DFT results

## Ni$_{3}$PtCu in R3m, under 2.5 GPa pressure
r2SCAN meta-GGA results
a-axis lattice constant: 2.595 angstrom
unit-cell parameter c: 30.59 angstrom
mass per unit volume: 12.14 g/cm3
mean nearest-neighbour (NN) spacing: 2.478 angstrom
average distance from the Ni site to its 12 nearest neighbors: 2.554 angstrom

## KMg$_{4}$PAs$_{2}$ in P4/mmm, under 3 GPa pressure
GLLB-SC results
orientationally averaged effective hole mass (harmonic average): 0.634 m₀

## Li3AuS2 in R32
SG4 results
m$_{e}$*: 0.62 m₀

## Pt$_{2}$Pd$_{3}$Si$_{4}$ in P3m1, under 5 GPa pressure
DFT (PBEsol) results
atomic volume: 15.4 Å³/atom

## Ba$_{5}$Se$_{4}$Te in I4/m, at the lattice parameters of Sr$_{5}$Se$_{4}$Te
DFT (PBEsol) results
modulus of rigidity (Hill average): 25.99 GPa
Young's modulus (Voigt–Reuss–Hill average): 69.71 GPa
elastic stiffness constant C$_{11}$: 154.4 GPa
elastic stiffness constant C$_{12}$: 45.81 GPa
elastic stiffness constant C$_{13}$: 19.74 GPa

## BiAsSb$_{2}$S$_{3}$Te$_{3}$ in Pm
MN12-SX results
remark: doubtful
absorption edge at α = 10 μm⁻¹: 1.349 eV

## Hf$_{2}$VS$_{6}$ in R-3, ε$_{biax}$ = +1.5% in the (0001) plane
PBEsol+DMFT results
calculated band gap: 0.00 eV

## krypton in R-3m
rev-vdW-DF2 results
absorption edge at α = 10 μm⁻¹: 7.676 eV
spectral reflectance at 589 nm: 3.904 %
refractive index at a wavelength of 589 nm: 1.492
Im(ñ) at 589 nm: 0.000
refractive index at a wavelength of 193 nm: 1.667
Im(ñ) at 193 nm: 0.000
observed: Kr (solid, Fm-3m): refractive index = 1.367 (at 589 nm, 67 K)